Calculated properties

Compound, Space group, Theory, Result
Y5In3, P63/mcm, r²SCAN, net spin moment 0.00 μB/atom
Bi2PbMg4Rb, P4/mmm, r2SCAN+rVV10, theoretical density 5.47 g/cm^3; decomposition energy (negative if stable) 33 meV atom⁻¹; E_coh per atom 2.40 eV/atom; density of states at the Fermi level 0.34 per eV per atom